First-principles data

Calculations on BeZnSTe (R3m) with PET-OMat-S (machine-learned potential) yield a volume of 21.7 Å^3/atom.

With GGA-PBE, we obtain for TiInN2 (P4/nmm) (2 + 2 superlattice) a volume of 11.6 Å^3/atom.